DFT results

Al8Mo3 (C2/m), 0.2 at.% excess Mo, cell with β = 101° by RPBE + dilute-defect thermodynamics (remark: the same calculation in r2SCAN missed its lab check on diffusion in compounds; a lower path may exist) -> Q_eff (Mo vacancy, ∥ c, 300 °C), formation plus migration 6.82 eV, total effective activation energy Qc for diffusion parallel to the c axis by the Al antisite/vacancy defect pair at 300 °C, sum of formation and migration terms 11.07 eV, total effective activation energy Qc for diffusion parallel to the c axis by the Mo antisite/vacancy defect pair at 300 °C, sum of formation and migration terms 2.63 eV, Q2V,eff (∥ c, 300 °C), E_f,2V + Em,2V 6.99 eV, Ea,eff for Mo_i-mediated diffusion along [001] at 300 °C (formation + migration) 4.68 eV